Calculations on Ag diffusion along the coincidence interface between Cu (111) and the (0001) face of β-Si3N4 (matched at 9:1 surface cells, rotated by 0°, Si3N4 strained by -0.3% and -0.3%) with RPBE (remark: the same calculation in r2SCAN missed its lab check; an idealized interface) yield an Ag_Cu–V_Cu pair migration barrier along [-101] of 1.01 eV and an Ag_Cu–V_Cu pair migration barrier along [1-21] of 1.01 eV.
With RPBE, we obtain for diffusion of Ag along the Σ11 (113)[1-10] symmetric tilt GB in fcc Cu (remark: the same calculation in r2SCAN missed its lab check) an Ag_Cu–V_Cu pair migration barrier along [1-10] of 0.56 eV and an Ag_Cu–V_Cu pair migration barrier along [33-2] of 0.91 eV.